Simulation summary

Q: What does DFT (r2SCAN) give for CaPt₃B [P4mm]?
A: The energy of formation is -0.8 eV per atom.